According to transition-state theory on r²SCAN+rVV10, benzaldehyde adsorbed on OH-terminated amorphous SiO2 (4.1 OH nm⁻²) (1.45 nm² supercell) (remark: not checked against measurements; one patch of a glass that a learned potential made; the slab has a lower form) has a Arrhenius activation energy of molecular desorption (250 °C) of 1.23 eV, a log10 of the prefactor of molecular desorption in s⁻¹ (250 °C) of 18.5, a log10 of the rate constant of molecular desorption in s⁻¹ (150 °C) of 3.9, a log10 of the rate constant of molecular desorption in s⁻¹ (250 °C) of 6.7, a log10 of the rate constant of molecular desorption in s⁻¹ (350 °C) of 8.6 and a log10 of the rate constant of molecular desorption in s⁻¹ (450 °C) of 9.9.
At the transition-state theory on r²SCAN+rVV10 level, HfCl4 adsorbed on a full inhibitor layer of bis(dimethylamino)dimethylsilane (bound by SiMe2(NMe2)2 → SiC6H17N2* + ½ H2; 2.0 per nm²) on bare Mo(110) (1.54 nm² cell) (remark: not checked against measurements; it binds more strongly between the inhibitors; rates may be too high at low temperature; with estimated vibrations) shows a Arrhenius activation energy of molecular desorption (250 °C) of 0.40 eV, a log10 of the prefactor of molecular desorption in s⁻¹ (250 °C) of 16.5, a log10 of the rate constant of molecular desorption in s⁻¹ (150 °C) of 11.6 and a log10 of the rate constant of molecular desorption in s⁻¹ (250 °C) of 12.6.
According to transition-state theory on r²SCAN+rVV10, MoCl5 adsorbed on a full inhibitor layer of aniline (bound by aniline + OH* → C6H6N* + H2O; 4.2 per nm²), less one molecule per cell, on model native oxide of Cu: Cu2O(100), bridging OH coverage 5.6 per nm² (1.43 nm² supercell) (remark: not checked against measurements; the adsorbed precursor is ionized, so this holds only at about one per cell; with estimated vibrations) has a Arrhenius activation energy of molecular desorption (400 °C) of 1.86 eV, a log10 of the prefactor of molecular desorption in s⁻¹ (400 °C) of 16.2, a log10 of the rate constant of molecular desorption in s⁻¹ (250 °C) of -1.7, a log10 of the rate constant of molecular desorption in s⁻¹ (400 °C) of 2.3 and a log10 of the rate constant of molecular desorption in s⁻¹ (550 °C) of 4.9.
At the transition-state theory on optB88-vdW//r²SCAN+rVV10 level, MoCl5 adsorbed on a full inhibitor layer of hexafluoroacetylacetone (enol) (bound by Hhfac + NH2* → C5HO2F6* + NH3; 1.7 per nm²), less one molecule per cell, on amorphous Si3N4 with surface densities of 4.3 NH2 and 4.3 NH per nm² (1.16 nm² supercell) (remark: not checked against measurements; one patch of a glass that a learned potential made; the slab has a lower form; with estimated vibrations) shows a Arrhenius activation energy of molecular desorption (400 °C) of 1.32 eV, a log10 of the rate constant of molecular desorption in s⁻¹ (250 °C) of 5.2, a log10 of the rate constant of molecular desorption in s⁻¹ (400 °C) of 8.0 and a log10 of the rate constant of molecular desorption in s⁻¹ (550 °C) of 9.8.
At the transition-state theory on r²SCAN+rVV10 level, HfCl4 adsorbed on a full inhibitor layer of aniline (bound by aniline + OH* → C6H6N* + H2O; 4.2 per nm²), less one molecule per cell, on OH-terminated amorphous HfO2 (6.7 OH nm⁻²) (1.19 nm² supercell) (remark: not checked against measurements; it binds more strongly between the inhibitors; one patch of a glass that a learned potential made; rates may be too high at low temperature; with estimated vibrations) shows a Arrhenius activation energy of molecular desorption (250 °C) of 0.69 eV, a log10 of the prefactor of molecular desorption in s⁻¹ (250 °C) of 18.6, a log10 of the rate constant of molecular desorption in s⁻¹ (150 °C) of 10.3, a log10 of the rate constant of molecular desorption in s⁻¹ (250 °C) of 11.9 and a log10 of the rate constant of molecular desorption in s⁻¹ (350 °C) of 13.0.
According to transition-state theory on optB88-vdW//r²SCAN+rVV10, HfCl4 adsorbed on a full inhibitor layer of 1,2-ethanedithiol (bound by ethanedithiol → C2H4* + 2 S* + H2; 2.0 per nm²), less one molecule per cell, on bare W(110) surface (1.48 nm² supercell) (remark: not checked against measurements; with estimated vibrations) has a Arrhenius activation energy of molecular desorption (250 °C) of 1.88 eV, a log10 of the rate constant of molecular desorption in s⁻¹ (150 °C) of -4.1, a log10 of the rate constant of molecular desorption in s⁻¹ (250 °C) of 0.2 and a log10 of the rate constant of molecular desorption in s⁻¹ (350 °C) of 3.1.
According to transition-state theory on rev-vdW-DF2//r²SCAN+rVV10, butanoic acid adsorbed on bare Ru(0001) surface (1.01 nm² supercell) (remark: this method missed its lab check on desorption) has a Arrhenius activation energy of molecular desorption (250 °C) of 0.98 eV, a log10 of the rate constant of molecular desorption in s⁻¹ (150 °C) of 5.6, a log10 of the rate constant of molecular desorption in s⁻¹ (250 °C) of 7.9, a log10 of the rate constant of molecular desorption in s⁻¹ (350 °C) of 9.4 and a log10 of the rate constant of molecular desorption in s⁻¹ (450 °C) of 10.4.
According to transition-state theory on r²SCAN+rVV10, B2H6 adsorbed on amorphous Si2N2O (1.7 NH2/nm², 3.4 OH/nm², 3.4 NH/nm²) (1.18 nm² supercell) (remark: not checked against measurements; one patch of a glass that a learned potential made; the slab has a lower form) has a Arrhenius activation energy of molecular desorption (250 °C) of 0.27 eV, a log10 of the prefactor of molecular desorption in s⁻¹ (250 °C) of 14.9, a log10 of the rate constant of molecular desorption in s⁻¹ (150 °C) of 11.6, a log10 of the rate constant of molecular desorption in s⁻¹ (250 °C) of 12.3, a log10 of the rate constant of molecular desorption in s⁻¹ (350 °C) of 12.7 and a log10 of the rate constant of molecular desorption in s⁻¹ (450 °C) of 12.9.
At the transition-state theory on optB88-vdW//r²SCAN+rVV10 level, bis(cyclopentadienyl)ruthenium adsorbed on a full inhibitor layer of acetic acid (bound by AcOH → C2H3O2* + ½ H2; 5.6 per nm²), less one molecule per cell, on bare TiN(100) (1.78 nm² cell) (remark: not checked against measurements; with estimated vibrations) shows a Arrhenius activation energy of molecular desorption (250 °C) of 1.11 eV, a log10 of the rate constant of molecular desorption in s⁻¹ (150 °C) of 3.0, a log10 of the rate constant of molecular desorption in s⁻¹ (250 °C) of 5.6 and a log10 of the rate constant of molecular desorption in s⁻¹ (350 °C) of 7.3.
According to transition-state theory on r²SCAN+rVV10, MoOCl4 adsorbed on OH-terminated amorphous Al2O3 (7.2 OH nm⁻²) (1.11 nm² supercell) (remark: not checked against measurements; includes a surface proton's move; one patch of a glass that a learned potential made; the slab has a lower form) has a Arrhenius activation energy of molecular desorption (250 °C) of 1.47 eV, a log10 of the prefactor of molecular desorption in s⁻¹ (250 °C) of 17.8, a log10 of the rate constant of molecular desorption in s⁻¹ (150 °C) of 0.2, a log10 of the rate constant of molecular desorption in s⁻¹ (250 °C) of 3.6, a log10 of the rate constant of molecular desorption in s⁻¹ (350 °C) of 5.8 and a log10 of the rate constant of molecular desorption in s⁻¹ (450 °C) of 7.4.
At the transition-state theory on rev-vdW-DF2//r²SCAN+rVV10 level, HfCl4 adsorbed on clean (111) face of CoSi2 exposing a Si-Co-Si triple layer (1.10 nm² supercell) (remark: not checked against measurements) shows a Arrhenius activation energy of molecular desorption (250 °C) of 0.67 eV, a log10 of the rate constant of molecular desorption in s⁻¹ (150 °C) of 8.9, a log10 of the rate constant of molecular desorption in s⁻¹ (250 °C) of 10.5, a log10 of the rate constant of molecular desorption in s⁻¹ (350 °C) of 11.5 and a log10 of the rate constant of molecular desorption in s⁻¹ (450 °C) of 12.2.
According to transition-state theory on optB88-vdW//r²SCAN+rVV10, HfCl4 adsorbed on a full inhibitor layer of butanal (bound by butanal + H* → C4H9O*; 3.0 per nm²) on hydroxylated m-ZrO2(-111) with 4.5 bridging OH/nm² (1.33 nm² supercell) (remark: not checked against measurements; with estimated vibrations) has a Arrhenius activation energy of molecular desorption (250 °C) of 1.43 eV, a log10 of the rate constant of molecular desorption in s⁻¹ (150 °C) of 1.3, a log10 of the rate constant of molecular desorption in s⁻¹ (250 °C) of 4.6 and a log10 of the rate constant of molecular desorption in s⁻¹ (350 °C) of 6.8.
At the transition-state theory on rev-vdW-DF2//r²SCAN+rVV10 level, HfI4 adsorbed on bare Pt(111) (1.07 nm² cell) (remark: this method missed its lab check on desorption; its electronic state is in doubt) shows a Arrhenius activation energy of molecular desorption (250 °C) of 3.62 eV, a log10 of the rate constant of molecular desorption in s⁻¹ (150 °C) of -25.4, a log10 of the rate constant of molecular desorption in s⁻¹ (250 °C) of -17.1, a log10 of the rate constant of molecular desorption in s⁻¹ (350 °C) of -11.5 and a log10 of the rate constant of molecular desorption in s⁻¹ (450 °C) of -7.5.
According to transition-state theory on HSE06-D3(BJ)//r²SCAN+rVV10, tricarbonyl(2,3-dimethylbutadiene)ruthenium adsorbed on OH-terminated amorphous Ta2O5 (4.7 OH nm⁻²) (1.27 nm² supercell) (remark: not checked against measurements; one patch of a glass that a learned potential made; the slab has a lower form) has a Arrhenius activation energy of molecular desorption (250 °C) of 1.23 eV, a log10 of the rate constant of molecular desorption in s⁻¹ (150 °C) of 3.6, a log10 of the rate constant of molecular desorption in s⁻¹ (250 °C) of 6.4, a log10 of the rate constant of molecular desorption in s⁻¹ (350 °C) of 8.3 and a log10 of the rate constant of molecular desorption in s⁻¹ (450 °C) of 9.6.